DFT results

Formula	Space group	Functional	Shear modulus of elasticity [GPa]	Elastic modulus (E) [GPa]
TlRhTe2	R-3m	r2SCAN+rVV10	23	59
Ge2 Li1 Te3	C2/m, no. 12	r2SCAN+rVV10	14	35
Al1 Se3 Y1	Pm, no. 6	r2SCAN+rVV10	19	47
Al1 As1 O4	I4̄, no. 82	r2SCAN meta-GGA	19	45